| Formula | System | Theory | Remark | Peak total electron-impact ionization cross section [Å²] | Electron energy at the peak of the ionization cross section [eV] |
|---|---|---|---|---|---|
| gaseous Hf(OMe)4(AsH3) | name: (arsine)tetramethoxohafnium | binary-encounter-Bethe (BEB) theory on G0W0 levels//ωB97X-D3(BJ) | not checked against measurements | 29.9 | 76 |
| gaseous Sc(OH)3 | name: trihydroxoscandium | binary-encounter-Bethe (BEB) theory on G0W0 levels//ωB97X-D3(BJ) | not checked against measurements | 10.2 | 88 |